First-principles data

formula, space group, system, method, remark, result
antiperovskite Sr3SbN, -, free carriers (electrons), r2SCAN+SOC, "The undoped crystal's own electrons and holes change the coefficient by 10 μV/K or more up to 10¹⁸ per cm³ at 600 K and up to 10¹⁹ at 900 K, and the second set's often at heavier doping and lower temperature too. Those values hang on the gap, and on giving electrons and holes the same relaxation time. r2SCAN usually makes a gap too narrow. HSE06 gives these bands a gap of 0.86 eV", S at carrier concentration 1e+18 cm⁻³ and T = 300 K -401 uV/K; S at carrier concentration 1e+19 cm⁻³ and T = 300 K -212 uV/K; S at carrier concentration 1e+20 cm⁻³ and T = 300 K -73 uV/K
trigonal YSiTe3, "P-31m, No. 162", hole-type charge carriers, HSE06+SOC, -, S at carrier concentration 1e+18 cm⁻³ and T = 300 K 495 uV/K; S at carrier concentration 1e+19 cm⁻³ and T = 300 K 300 uV/K; S at carrier concentration 1e+20 cm⁻³ and T = 300 K 129 uV/K; S at carrier concentration 1e+21 cm⁻³ and T = 300 K 47 uV/K
triclinic PtS4F, "P-1, No. 2", hole-type charge carriers, HSE06+SOC, -, S at carrier concentration 1e+18 cm⁻³ and T = 300 K 544 uV/K; S at carrier concentration 1e+19 cm⁻³ and T = 300 K 349 uV/K; S at carrier concentration 1e+20 cm⁻³ and T = 300 K 178 uV/K; S at carrier concentration 1e+21 cm⁻³ and T = 300 K 78 uV/K
monoclinic Rb3VO(CO3)(O2)2, "Cm, No. 8", hole-type charge carriers, r2SCAN+SOC, "The holes are so heavy that they may hop rather than move in bands, which the calculation assumes", S at carrier concentration 1e+18 cm⁻³ and T = 300 K 780 uV/K; S at carrier concentration 1e+19 cm⁻³ and T = 300 K 581 uV/K; S at carrier concentration 1e+20 cm⁻³ and T = 300 K 382 uV/K; S at carrier concentration 1e+21 cm⁻³ and T = 300 K 177 uV/K